Computed values

Q: What does GGA-PBE give for Mn3Co3AsSbP in P-6 (at 5 GPa)?
A: The density of states at the Fermi level is 0.534 states/eV per atom, the spin polarization P close to the Fermi level is -62.44 % and the largest single-site spin moment (m_max) is 2.821 Bohr magnetons.

Task: estimate the GGA-PBE result for Re2S3Se in P3m1.
Answer: density of states at the Fermi level 0.857 states/eV per atom

Q: What does r2SCAN+D3(BJ) give for NbPtS2Se2 in P2/m?
A: The density of states at the Fermi level is 0.675 states/eV per atom.

Task: estimate the PBEsol+D3 result for Au2ZnSnTe4 in I-42m.
Answer: density of states at the Fermi level 0.211 states/eV per atom

Task: estimate the PBE+D3 result for PbIn9 in C2.
Answer: density of states at the Fermi level 0.431 states/eV per atom

Task: estimate the GGA-PBE result for YGa3N4 in Cmmm (on the lattice of YSc3N4).
Answer: density of states at the Fermi level 0.119 states/eV per atom

Q: What does GGA-PBE give for Ba2TiMnO6 in P4/mmm (on the lattice of Ba2ZrMnO6)?
A: The density of states at the Fermi level is 0.189 states/eV per atom and the largest single-site spin moment (m_max) is 2.571 Bohr magnetons.

Task: estimate the rVV10 result for Sn2Ga2Te5 in P-3m1 (on the lattice of Ge2Ga2Te5) (remark: doubtful).
Answer: density of states at the Fermi level 0.484 states/eV per atom

Q: What does r²SCAN give for BaSrTa2O6 in Amm2 (on the lattice of BaSrRu2O6) (remark: doubtful)?
A: The density of states at the Fermi level is 0.297 states/eV per atom.

Task: estimate the optB86b-vdW result for LiVSe2 in R-3m.
Answer: density of states at the Fermi level 1.471 states/eV per atom, average band velocity magnitude at EF 0.866 10⁵ m/s, spin polarization P close to the Fermi level 100 % and largest single-site spin moment (m_max) 1.910 Bohr magnetons

Q: What does GGA-PBE give for Pb2TiVS6 in Pmm2?
A: The density of states at the Fermi level is 0.229 states/eV per atom, the spin polarization P close to the Fermi level is 92.55 % and the largest single-site spin moment (m_max) is 0.951 Bohr magnetons.

Q: What does GGA-PBE give for Mn2GaAlGe2 in P4mm (-1.6% biaxial strain in the (110) plane)?
A: The density of states at the Fermi level is 0.690 states/eV per atom, the spin polarization P close to the Fermi level is -69.67 % and the largest single-site spin moment (m_max) is 1.803 Bohr magnetons.

Q: What does PBE+D3(BJ) give for TaPtS4 in P2/m?
A: The density of states at the Fermi level is 0.651 states/eV per atom.

Task: estimate the LDA result for ζ′-Ag2Ga (remark: doubtful).
Answer: density of states at the Fermi level 0.342 states/eV per atom

Q: What does GGA-PBEsol give for alpha-Sn in Fd-3m?
A: The density of states at the Fermi level is 0.065 states/eV per atom.

Task: estimate the GGA-PBEsol result for LaCo2As2 in I4/mmm (on the lattice of LaCo2P2).
Answer: density of states at the Fermi level 0.940 states/eV per atom, spin polarization P close to the Fermi level 36.69 % and largest single-site spin moment (m_max) 0.217 Bohr magnetons